Calculated properties

Within PET-MAD-S 1.6 (machine-learned potential), heazlewoodite (Ni₃S₂) ((11-20) biaxial strain, ε = +2.4%) is found to have a strain energy of 9.338 meV per atom and a mean in-plane stress σ_∥ (positive = tensile) of 4.454 GPa.
Within PET-OMAD-S (machine-learned potential), alpha-quartz SiO2 (P3121) (+1.5% biaxial strain in the (0001) plane) is found to have a softest optical mode frequency at q = 0 (negative if unstable) of 113.2 1/cm.
Within LDA (VWN), alpha-SnO ((001) biaxial strain, ε = -1.5%) is found to have an electronic DOS in a window of about ±0.2 eV centered on the Fermi energy of 0.049 states/eV per atom.
Within r2SCAN meta-GGA, Hf1 O4 Zr1 (P-4m2) ((001) biaxial strain, ε = -3%) is found to have a calculated lowest direct bandgap of 5.117 eV.
Within PBE+U, Na2MnRhF7 (Imma) is found to have a unit-cell parameter a of 7.512 Å, a lattice parameter b of 10.71 Å and a c lattice constant of 7.636 Å.
Within DFT (PBE), Cd1 O2 Zn1 (R3m) ((0001) biaxial strain, ε = +2%) is found to have a strain perpendicular to the (0001) plane of -1.640 %.
Ni5 Pb1 Tb2 (Cmcm) was studied in DFT (PBE), where its cell volume per atom equals 17.2 Å^3/atom.
As1 Ga4 N3 (P3m1) (uniaxial ε_[1-100] = +3%, ε_⊥ = 0) was studied in optB88-vdW, where its electronic DOS in a window of about ±0.2 eV centered on the Fermi energy equals 0.101 states/eV per atom.